First-principles data

The Si(2p3/2) photoemission peak of β-silicon triboride was studied in HSE, where its binding energy relative to the valence band maximum equals 98.13 eV. The Mg 2p3/2 core level of AgMg2AlSe4 (space group I-42m) was studied in HSE, where its binding energy relative to the valence band maximum equals 49.22 eV. Within r²SCAN, the N(1s) photoemission peak of magnesium boron nitride (space group P4/mmm) (reference: TiN, in space group 225) is found to have a binding energy relative to the valence band maximum of 396.81 eV, a binding energy shift ΔEB of -0.36 eV, an initial-state shift of -1.67 eV and a final-state relaxation component of ΔBE of 1.31 eV. The Sr(3d5/2) photoemission peak of O₆Ru₂Sr (space group P3̄1m) was studied in HSE, where its binding energy relative to the valence band maximum equals 129.76 eV. The Sr(3d5/2) photoemission peak of Ruddlesden-Popper strontium orthostannate (space group I4/mmm) was studied in HSE, where its binding energy relative to the valence band maximum equals 129.85 eV.